Within DFT (LDA), a two-dimensional crystal of PdMnTe₂ (R3m, rhombohedral) (1 layer thick) (remark: doubtful: it includes the strain energy of another functional's geometry) is found to have a formation energy of 0.12 eV atom⁻¹.